Calculated properties

Within PBEsol ΔSCF on r²SCAN+rVV10 geometries, a surface Ru atom (bonded to 9 Ru, and to N of the adsorbate; 0.1 Å above the adsorbate-free surface's top heavy atom) beside intact adsorbed Zr(NEtMe)4 on Ru(0001) (clean surface) (surface coverage 0.63 nm⁻²) (remark: its lab check passed, but had no case like this) is found to have a Ru 3d5/2 BE (vs. E<sub>F</sub>, one-point calibration to experiment) of 279.79 eV and a ruthenium 3d5/2 core-electron binding energy shift (ΔCEBE) from the same level in the substrate of -0.20 eV.